First-principles data

According to PBEsol on HSE06 geometries, the vacancy–nitrogen complex (V(O)–N(O)) in rock-salt MgO (charge +2, spin 1/2, about C2 symmetry, nucleus: Mg with 5 O at 2.08 to 2.13 Å and 1 N at 2.22 Å, 2.22 Å from the atom with the most spin, mean of 2 alike) (remark: the isotropic part lacks core polarization) has an isotropic HFCC of magnesium-25 of 2.38 MHz and a b(²⁵Mg) = (A∥ − a)/2 of -0.17 MHz.

At the DD-PBE0 on HSE06 geometries level, B on Si's site next to Mg on Si's site in 4H-SiC in P63mc (4H polytype, charge -2, spin 1/2, on the quasi-cubic site of Si and the quasi-cubic site of Si, about C1 symmetry, nucleus: Mg with 4 C at 2.07 to 2.20 Å, part of the defect, 2.2 Å from the atom with the most spin) (remark: the isotropic part lacks core polarization) shows an isotropic HFCC of magnesium-25 of 0.35 MHz and a b(²⁵Mg) = (A∥ − a)/2 of -3.33 MHz.

At the hybrid DFT (HSE06) level, the magnesium–fluorine complex (Mg(Ti)–F(O)) in tetragonal SrTiO3 in I4/mcm (charge 0, spin 1/2, on the O site with 4 Sr and 2 Ti at a mean 2.49 Å, about C1 symmetry, nucleus: Mg with 5 O at 1.99 to 2.04 Å and 1 F at 2.02 Å, part of the defect, 2.04 Å from the atom with the most spin) (remark: this charge is never the stable one; some of the distortion may be the host's own; the isotropic part lacks core polarization) shows an isotropic HFCC of magnesium-25 of 2.28 MHz and a b(²⁵Mg) = (A∥ − a)/2 of -0.27 MHz.